Compound	System	Method	Remark	Breaking Al-N bond distance at the TS [Å]	abs(ν_imag) at the TS, rigid slab [1/cm]	net Bader charge on the adsorbate in the activated complex [e]	Zero-point energy contribution to the forward activation barrier [eV]
reaction AlH2(iPr-amd)* → AlH2* + iPr-amd* on Al/Ni-terminated NiAl(110)	iPr-amd: N,N'-diisopropylacetamidinate	rev-vdW-DF2	a much lower path may exist; further bonds break past the saddle	3.83	26	-0.77	-0.13